| Crystal | Space group | Theory | Longest distance from Sc to its first shell of neighbours [Å] |
|---|---|---|---|
| ScY₂LaP₄ | Imma | r2SCAN meta-GGA | 2.858 |
| RuFe₂Sc₃Si₃ | Amm2 | GGA-PBEsol | 2.924 |